HfNi$_4$As$_2$ (110) in P4$_2$/mnm, no spin by r²SCAN -> surface energy 1.54 J/m²